According to transition-state theory on rev-vdW-DF2//r²SCAN+rVV10, tricarbonyl(trimethylenemethane)ruthenium adsorbed on a full inhibitor layer of pyridine (bound by pyridine → C5H4N* + ½ H2; 4.5 per nm²), less one molecule per cell, on clean TiN(100) surface (lateral cell area 1.78 nm², under 10 Pa of gas) (remark: not checked against measurements; with estimated vibrations) has a log10 of the equilibrium fractional coverage by the intact molecule, ignoring reactions (250 °C) of -10.7.

According to PBEsol on HSE06 geometries, a Co–Al defect pair (Coᵢ–Al_Si) in c-silicon (charge 0, spin 1, about C3v symmetry, nucleus: Si with 4 Si at 2.35 to 2.36 Å, 4.48 Å from the atom with the most spin, mean of 6 alike) (remark: the isotropic part lacks core polarization) has an isotropic ²⁹Si hyperfine coupling a of -5.08 MHz and an axial ²⁹Si hyperfine coupling b (A∥ = a + 2b) of -1.13 MHz.

According to ωB97M-V//r²SCAN+rVV10, the reaction O-H* + Hf(OtBu)4 → O-Hf(OtBu)3* + tBuOH (Hf(OtBu)4 = tetrakis(tert-butoxo)hafnium) at a full inhibitor layer of ethanol (bound by EtOH + OH* → C2H5O* + H2O; 5.9 per nm²) on amorphous HfO2 with 6.7 OH per nm² (1.19 nm² cell) (remark: not checked against measurements; a lower path may exist; crowded by its periodic images; from a constrained structure, not a true saddle; one patch of a glass that a learned potential made) has an activation barrier (from the adsorbed state) of 5.27 eV.

According to PBEsol (partly with r²SCAN force constants) + T-matrix and Boltzmann transport, an In substitutional on C in 3C-silicon carbide (defect charge +2, spin moment 3 μB, phonon-electron scattering not included) (remark: the same calculation in r2SCAN missed its lab check on dopants that give free carriers; the defect's scattering is probably a little low; leaves out scattering by the defect's spin or reorientation; may not be converged in the phonon mesh; from a small supercell, whose images affect the defect strongly) has a lattice thermal conductivity at 300 K (1e17 defects/cm³) of 481 W/(m K), a lattice thermal conductivity at 300 K (1e18 defects/cm³) of 465 W/(m K), a lattice thermal conductivity at 300 K (1e19 defects/cm³) of 376 W/(m K) and a lattice thermal conductivity at 300 K (1e20 defects/cm³) of 168 W/(m K).